First-principles data

| Crystal | Space group | System | Method | Remark | Result |
|---|---|---|---|---|---|
| bixbyite In<sub>2</sub>O<sub>3</sub> | - | oxygen-silicon pair (O<sub>i</sub>–Si<sub>In</sub>), charge +2, spin 1/2, on the In site with 6 O at a mean 2.19 Å, about C1 symmetry, nucleus: In with 6 O at 2.11 to 2.21 Å, 4.47 Å from the atom with the most spin | r²SCAN on HSE06 geometries | - | C<sub>Q</sub>(¹¹⁵In) 131 MHz; site spin magnetisation (Voronoi-cell integration) 0.001 electrons |
| InGaZnO4 | P2/m | interstitial O, Ga and Zn ordered in rows, charge +1, spin 1/2, about Cs symmetry, nucleus: In with 6 O at 2.12 to 2.31 Å, 2.31 Å from the atom with the most spin | HSE06 | the state is in doubt | C<sub>Q</sub>(¹¹⁵In) 196 MHz; quadrupolar asymmetry parameter η<sub>Q</sub> 0.29; site spin magnetisation (Voronoi-cell integration) -0.001 electrons; s-orbital spin population in the atom's PAW sphere -0.001 electrons; p contribution to the site's PAW-sphere spin magnetisation -0.002 electrons |